Task: estimate the r2SCAN result for ordered In0.5Ga0.5F2 in C2/c, No. 15.
Answer: mean on-site force constant Φii of In 36 N/m, mean on-site force constant Φii of Ga 342 N/m and mean on-site force constant Φii of F 117 N/m

Task: estimate the HSE06 with spin–orbit coupling result for positive charge carriers (holes) in CdSbS2Br in C2/m, No. 12.
Answer: max. power factor/τ (T = 300 K) 14 ×10¹⁰ W/(m K² s), max. power factor/τ (T = 600 K) 24 ×10¹⁰ W/(m K² s) and max. power factor/τ (T = 900 K) 36 ×10¹⁰ W/(m K² s)

Q: What does r²SCAN+U give for Sr3InCrO6 in R-3c?
A: The 1D u_rms(Sr) at 0 K is 0.038 Å, the 1D u_rms(In) at 0 K is 0.033 Å, the 1D u_rms(Cr) at 0 K is 0.036 Å and the 1D u_rms(O) at 0 K is 0.057 Å.

Q: What does r2SCAN give for Rb2Li2GeO4 in P-1?
A: The 1D u_rms(Rb) at 0 K is 0.052 Å, the 1D u_rms(Li) at 0 K is 0.080 Å, the 1D u_rms(Ge) at 0 K is 0.039 Å and the 1D u_rms(O) at 0 K is 0.064 Å.